Relaxed structures from a DFT study of the step O-HfI3* + H2S → O-HfI2(SH)* + HI (earlier: HfI4 binds at O-H and loses I as HI) on α-cristobalite SiO2(101) with 4.9 single silanols per nm²

They can include metastable forms, forms that only their symmetry keeps from distorting, and reference structures, such as a clean host or a free molecule. Many lattices were held, and may come from another functional. Learned potentials proposed many of the starting structures, and made any amorphous part.

A slab (16 H, 1 Hf, 2 I, 64 O, 1 S and 32 Si atoms), relaxed in r2SCAN+rVV10 with the first 40 atoms held:
116
Lattice="12.8567 0 0 -2.0524 12.6918 0 0 0 21" pbc="T T F"
H 7.08 2.814 4.75
H 3.353 5.987 4.75
H -0.375 9.16 4.75
H 8.755 12.333 4.75
H 1.73 0.184 5.224
H 10.859 3.357 5.224
H 7.132 6.53 5.224
H 3.405 9.703 5.224
O 5.86 1.102 6.082
Si 6.589 2.542 6.105
O 2.133 4.275 6.082
Si 2.862 5.715 6.105
O 11.262 7.448 6.082
Si -0.866 8.888 6.105
O 7.535 10.621 6.082
Si 8.264 12.061 6.105
O 9.266 0.518 6.524
O 5.539 3.691 6.524
O 1.812 6.864 6.524
O 10.942 10.037 6.524
Si 2.254 0.294 6.593
O 0 2.816 6.648
Si 11.383 3.467 6.593
O 9.129 5.989 6.648
Si 7.656 6.64 6.593
O 5.402 9.162 6.648
Si 3.929 9.813 6.593
O 1.675 12.335 6.648
O 2.383 1.84 7.04
O 11.512 5.013 7.04
O 7.785 8.186 7.04
O 4.058 11.358 7.04
Si 5.232 0.017 7.095
Si 1.505 3.19 7.095
Si 10.634 6.363 7.095
Si 6.907 9.536 7.095
O 7.806 2.577 7.164
O 4.078 5.75 7.164
O 0.351 8.923 7.164
O 9.48 12.096 7.164
Si 9.106 1.719 7.607
O 10.408 2.673 7.618
Si 5.378 4.895 7.606
O 6.682 5.848 7.616
Si 1.646 8.062 7.597
O 2.952 9.017 7.618
Si 10.784 11.238 7.605
O -0.774 12.198 7.613
O 5.232 0.66 8.58
O 1.524 3.842 8.565
O 10.644 7.003 8.575
O 6.952 10.173 8.578
O 8.914 1.148 9.113
O 5.184 4.348 9.115
O 1.406 7.451 9.071
O 10.631 10.659 9.104
Si 4.564 0.424 10.028
O 0.06 2.175 9.974
Si 0.844 3.592 10
O 9.227 5.33 10.015
Si 9.995 6.76 10.029
O 5.503 8.478 9.951
Si 6.304 9.883 10.022
O 1.737 11.695 10.009
O -0.18 4.794 10.331
O 3.574 1.633 10.41
O 8.971 7.961 10.374
O 5.26 11.08 10.363
Si 9.404 1.349 10.647
Si 1.919 7.647 10.59
Si -1.76 10.885 10.643
Si 5.662 4.548 10.651
O 3.394 7.01 10.758
O 10.876 0.745 10.889
O 7.132 3.926 10.873
O 2.067 9.216 10.937
O -0.295 10.265 10.932
O -1.638 12.457 10.993
O 5.762 0.408 11.13
Si 12.427 1.133 11.124
O 9.488 2.906 11.052
O 2.007 3.623 11.117
Si 8.675 4.301 11.147
O 5.774 6.105 11.078
O 11.169 6.794 11.139
Si 4.909 7.469 11.072
Si 1.268 10.606 11.122
O 7.436 9.903 11.169
Si 5.03 12.242 11.445
Si 3.327 2.789 11.535
Si -0.39 5.902 11.499
Si 8.795 9.083 11.541
O 8.353 0.528 11.591
O 4.616 3.763 11.599
O 0.901 6.88 11.584
O 10.021 10.134 11.576
O 5.063 8.317 12.452
O -0.204 1.822 12.581
O 8.843 4.982 12.614
O 1.683 11.203 12.569
O -0.741 5.175 12.909
O 4.657 11.487 12.898
H 0.673 1.719 12.978
O 2.954 2.163 12.976
H 9.743 5.041 12.965
O 8.692 8.411 13.002
H 5.085 10.622 13.029
H -0.372 4.299 13.071
H 8.367 7.508 13.069
H 4.652 8.033 13.278
H 3.69 1.901 13.566
H 6.504 1.329 13.734
Hf 2.685 11.591 14.162
S 5.512 1.195 14.63
I 3.754 9.427 15.474
I 0.585 12.052 15.805

A slab (16 H, 1 Hf, 2 I, 64 O, 1 S and 32 Si atoms), relaxed in rev-vdW-DF2 with the first 40 atoms held:
116
Lattice="12.8567 0 0 -2.0524 12.6918 0 0 0 21" pbc="T T F"
H 7.08 2.814 4.75
H 3.353 5.987 4.75
H -0.375 9.16 4.75
H 8.755 12.333 4.75
H 1.73 0.184 5.224
H 10.859 3.357 5.224
H 7.132 6.53 5.224
H 3.405 9.703 5.224
O 5.86 1.102 6.082
Si 6.589 2.542 6.105
O 2.133 4.275 6.082
Si 2.862 5.715 6.105
O 11.262 7.448 6.082
Si -0.866 8.888 6.105
O 7.535 10.621 6.082
Si 8.264 12.061 6.105
O 9.266 0.518 6.524
O 5.539 3.691 6.524
O 1.812 6.864 6.524
O 10.942 10.037 6.524
Si 2.254 0.294 6.593
O 0 2.816 6.648
Si 11.383 3.467 6.593
O 9.129 5.989 6.648
Si 7.656 6.64 6.593
O 5.402 9.162 6.648
Si 3.929 9.813 6.593
O 1.675 12.335 6.648
O 2.383 1.84 7.04
O 11.512 5.013 7.04
O 7.785 8.186 7.04
O 4.058 11.358 7.04
Si 5.232 0.017 7.095
Si 1.505 3.19 7.095
Si 10.634 6.363 7.095
Si 6.907 9.536 7.095
O 7.806 2.577 7.164
O 4.078 5.75 7.164
O 0.351 8.923 7.164
O 9.48 12.096 7.164
Si 9.108 1.714 7.629
O 10.418 2.675 7.65
Si 5.379 4.89 7.628
O 6.692 5.849 7.648
Si 1.646 8.057 7.618
Si 10.784 11.233 7.626
O -0.764 12.198 7.646
O 2.961 9.017 7.65
O 5.235 0.664 8.595
O 1.529 3.849 8.578
O 10.648 7.015 8.585
O 6.957 10.182 8.59
O 8.906 1.131 9.143
O 5.173 4.329 9.144
O 1.388 7.432 9.098
O 10.606 10.642 9.132
O 0.072 2.146 9.992
Si 0.84 3.586 10.02
O 9.235 5.308 10.028
Si 9.989 6.759 10.046
O 5.508 8.457 9.966
Si 6.299 9.883 10.04
O 1.742 11.668 10.03
Si 4.558 0.418 10.051
O -0.213 4.782 10.347
O 3.541 1.624 10.429
O 8.939 7.953 10.392
O 5.228 11.077 10.373
Si 1.93 7.612 10.623
Si 9.419 1.321 10.687
Si 5.676 4.52 10.689
Si -1.753 10.851 10.678
O 3.409 6.945 10.767
O 10.894 0.685 10.92
O 7.15 3.87 10.899
O -0.287 10.187 10.934
O 2.115 9.187 10.985
O -1.587 12.428 11.046
O 9.54 2.886 11.104
O 5.818 6.085 11.128
Si 4.921 7.444 11.105
O 5.751 0.426 11.179
Si 12.449 1.103 11.165
O 2 3.644 11.158
Si 8.696 4.279 11.184
O 11.163 6.816 11.175
O 7.424 9.924 11.212
Si 1.276 10.571 11.154
Si -0.406 5.888 11.537
Si 5.017 12.23 11.489
O 8.36 0.508 11.649
Si 3.313 2.778 11.578
O 0.911 6.849 11.641
Si 8.775 9.068 11.587
O 10.024 10.112 11.636
O 4.627 3.739 11.658
O 5.049 8.314 12.489
O -0.192 1.812 12.63
O 1.653 11.178 12.62
O 8.857 4.982 12.657
O -0.789 5.145 12.949
O 4.639 11.454 12.945
H 0.701 1.718 13.024
O 2.922 2.141 13.025
H 9.769 5.016 13.013
H -0.422 4.254 13.102
H 8.409 7.432 13.09
O 8.647 8.375 13.051
H 5.061 10.569 13.051
H 4.65 8.013 13.328
H 3.662 1.859 13.621
H 6.448 1.294 13.848
Hf 2.649 11.524 14.239
S 5.44 1.138 14.745
I 3.76 9.363 15.537
I 0.543 11.92 15.891

A slab (16 H, 1 Hf, 2 I, 64 O, 1 S and 32 Si atoms), relaxed in PBEsol with the first 40 atoms held:
116
Lattice="12.8567 0 0 -2.0524 12.6918 0 0 0 21" pbc="T T F"
H 7.08 2.814 4.75
H 3.353 5.987 4.75
H -0.375 9.16 4.75
H 8.755 12.333 4.75
H 1.73 0.184 5.224
H 10.859 3.357 5.224
H 7.132 6.53 5.224
H 3.405 9.703 5.224
O 5.86 1.102 6.082
Si 6.589 2.542 6.105
O 2.133 4.275 6.082
Si 2.862 5.715 6.105
O 11.262 7.448 6.082
Si -0.866 8.888 6.105
O 7.535 10.621 6.082
Si 8.264 12.061 6.105
O 9.266 0.518 6.524
O 5.539 3.691 6.524
O 1.812 6.864 6.524
O 10.942 10.037 6.524
Si 2.254 0.294 6.593
O 0 2.816 6.648
Si 11.383 3.467 6.593
O 9.129 5.989 6.648
Si 7.656 6.64 6.593
O 5.402 9.162 6.648
Si 3.929 9.813 6.593
O 1.675 12.335 6.648
O 2.383 1.84 7.04
O 11.512 5.013 7.04
O 7.785 8.186 7.04
O 4.058 11.358 7.04
Si 5.232 0.017 7.095
Si 1.505 3.19 7.095
Si 10.634 6.363 7.095
Si 6.907 9.536 7.095
O 7.806 2.577 7.164
O 4.078 5.75 7.164
O 0.351 8.923 7.164
O 9.48 12.096 7.164
Si 9.109 1.717 7.625
O 10.416 2.674 7.637
Si 5.381 4.895 7.626
O 6.691 5.849 7.634
Si 1.646 8.059 7.612
O 2.958 9.017 7.639
Si 10.786 11.236 7.621
O -0.765 12.198 7.634
O 5.223 0.641 8.6
O 1.532 3.839 8.576
O 10.656 7.006 8.582
O 6.957 10.167 8.591
O 8.921 1.16 9.149
O 1.387 7.446 9.092
O 10.617 10.675 9.136
O 5.198 4.381 9.16
O 0.061 2.149 9.983
Si 0.837 3.58 10.011
O 9.207 5.32 10.008
Si 9.983 6.755 10.032
O 5.467 8.48 9.963
Si 6.295 9.879 10.038
Si 4.557 0.421 10.063
O 1.712 11.693 10.08
O -0.213 4.778 10.321
O 3.571 1.65 10.43
O 8.952 7.962 10.36
O 5.252 11.093 10.362
Si 1.887 7.633 10.626
Si 9.391 1.361 10.701
Si 5.647 4.59 10.718
Si 11.068 10.885 10.692
O 3.368 6.993 10.799
O 10.868 0.763 10.979
O 7.12 3.971 10.986
O 2.043 9.203 10.994
O -0.325 10.246 10.988
O 9.471 2.921 11.126
Si 4.87 7.508 11.126
O -1.652 12.454 11.082
O 5.756 0.419 11.175
Si 12.43 1.151 11.186
O 1.988 3.638 11.15
Si 8.68 4.338 11.204
O 5.754 6.147 11.18
O 11.146 6.794 11.167
O 7.41 9.892 11.212
Si 1.24 10.597 11.195
Si -0.423 5.868 11.515
Si 5.019 12.227 11.485
O 8.342 0.526 11.649
Si 3.311 2.795 11.574
O 0.874 6.847 11.628
Si 8.768 9.048 11.571
O 9.988 10.121 11.624
O 4.596 3.785 11.657
O 4.987 8.433 12.473
O -0.16 1.894 12.623
O 8.941 5.07 12.647
O 1.65 11.162 12.666
O -0.815 5.1 12.908
H 9.879 5.064 12.943
H 4.973 10.478 12.926
O 4.642 11.416 12.918
H 0.76 1.83 12.966
O 2.912 2.158 13.014
H -0.49 4.182 13.009
H 8.578 7.345 13.017
O 8.636 8.32 13.011
H 4.628 8.158 13.345
H 3.652 1.83 13.598
H 6.37 1.329 13.71
Hf 2.71 11.51 14.23
S 5.417 1.148 14.663
I 3.843 9.359 15.511
I 0.726 11.889 16.006
